Computed values

Compound  Symmetry  Case  Theory  Lowest optical phonon at the zone centre (negative if imaginary) [cm⁻¹]
Cd3Zn2Se3STe  Cm  +1% [010] uniaxial strain  DFT (PBEsol)  31.88